NbRu2Al in P4/mmm | PET-OMAD-S (machine-learned potential) | elastic stiffness coefficient c44: 105.0 GPa | ν (Hill average): 0.279 | longitudinal wave velocity of the polycrystalline aggregate: 6.355 km s⁻¹ | vt (polycrystal): 3.521 km s⁻¹ | ΘD (elastic): 480.5 K